V at the Σ5 (310)[001] symmetric tilt grain boundary in bcc Mo (one solute atom per 0.78 nm²) was studied in r²SCAN (remark: this method missed its lab check), where its energy change on moving the solute from a substitutional site in bulk Mo to the most stable segregation site equals 0.05 eV.